- N_O near the SiO<sub>2</sub>/Si<sub>3</sub>N<sub>4</sub> interface, distance to interface 2 = 0.3 Å, in a-SiO<sub>2</sub>, Si coordination number 2: r2SCAN (remark: one site in one model; shallow levels aren't counted) thermodynamically stable charge state for all Fermi levels in the gap of amorphous Si<sub>3</sub>N<sub>4</sub> -1 e